Simulation summary

## Zn2SSe [P3m1], +1.2% biaxial strain in the (0001) plane
Stillinger-Weber (force field) results
strain energy E_s: 2.524 meV/atom
direction-averaged in-plane stress σ_ip (positive for tension): 1.564 GPa

## rhombohedral GaAlPSb [R3m], (10-10) plane strained biaxially by +3%
DFT (PBE) results
strain energy E_s: 17.18 meV/atom
direction-averaged in-plane stress σ_ip (positive for tension): 3.461 GPa

## HfZrNb2O8 [Amm2], +2% biaxial strain in the (001) plane
PET-MAD-S 1.6 (machine-learned potential) results
strain energy E_s: 15.28 meV/atom
direction-averaged in-plane stress σ_ip (positive for tension): 11.16 GPa

## orthorhombic FeNiB2 [Pmc2_1], uniaxially strained by -2.25% along [100]
SevenNet-l3i5 (machine-learned potential) results
strain energy E_s: 2.268 meV/atom
uniaxial tensile stress (negative in compression): -3.898 GPa

## rock salt zinc(II) oxide [Fm-3m], (111) plane strained biaxially by +1%
rigid-ion Morse (force field) results
strain energy E_s: 2.189 meV/atom
direction-averaged in-plane stress σ_ip (positive for tension): 3.808 GPa

## monoclinic ordered Ga0.75Al0.25As [Pm], (001) plane strained biaxially by -1%
GFN1-xTB (tight binding) results
strain energy E_s: 1.977 meV/atom
direction-averaged in-plane stress σ_ip (positive for tension): -1.380 GPa

## Hf3ZrNb2N6 [P3m1], -1% biaxial strain in the (0001) plane
PET-MAD-S 1.6 (machine-learned potential) results
strain energy E_s: 2.149 meV/atom
direction-averaged in-plane stress σ_ip (positive for tension): -2.935 GPa

## NaH [Fm-3m], +1.2% uniaxial strain along [001]
DFT (PBEsol) results
strain energy E_s: 0.208 meV/atom
uniaxial tensile stress (negative in compression): 0.488 GPa

## orthorhombic PdNiSi2 [Pmc2_1], ε = -2.4% along [100], all other strain components zero
DFT (PBEsol) results
remark: doubtful
strain energy E_s: 5.627 meV/atom

## orthorhombic Co3NiSi8 [Cmmm], ε_biax = +2% in the (010) plane, all other strains zero
DFT (PBE) results
remark: doubtful
strain energy E_s: 11.36 meV/atom

## cubic LiMgAs [F-43m], uniaxially strained by -0.75% along [001]
SevenNet-l3i5 (machine-learned potential) results
strain energy E_s: 0.237 meV/atom
uniaxial tensile stress (negative in compression): -0.504 GPa

## CsSnBr2I [Amm2], -2% uniaxial strain along [001]
DFT (PBEsol) results
strain energy E_s: 1.166 meV/atom
uniaxial tensile stress (negative in compression): -0.451 GPa